{"formula": "Sn-for-Ru substitution at the Σ5 (310)[001] symmetric tilt grain boundary in RuAl of CsCl type", "case": "solute coverage of one atom per 0.84 nm²", "xc": "PBEsol", "remark": "not checked against measurements", "lowest segregation energy, referenced to a substitutional site in bulk RuAl (negative values favour segregation) [eV]": -1.07}